r2SCAN+rVV10 run on polar orthorhombic (Pca21) HfO2 with Sc on 12.5% of the cation sites and compensating vacancies on 3.12% of the O sites, (001) film with εxx = εyy = -2% in the film plane, one Hf28Sc4O62 SQS supercell, homogeneous reversal, former spacer layers carrying the polarization afterwards and former polar layers acting as spacers finished: average anion displacement during polarization switching, measured against the cations = 0.504 Å, average effective charge carried by an anion during switching = -2.02 e